Crystal & System & Functional & Remark & Quadrupole coupling C_Q of ¹⁷O [MHz] \\
\hline
amorphous InGaZnO$_{4}$ with a low mass density of 5.53 g cm⁻³ & O atom (bonded to 1 Ga and 3 Zn; 3.64 Å from the defect) at an O vacancy holding two H (charge +2; as one H on metal and a hydroxyl; the missing O was bonded to 1 Ga and 2 Zn; nearest metals Ga at 2.1 Å, Zn at 2.2 Å, Zn at 2.5 Å, Zn at 3.3 Å and Ga at 3.9 Å) & HSE06 on r2SCAN geometries & such values missed their lab check; a learned potential made the glass & 2.09 \\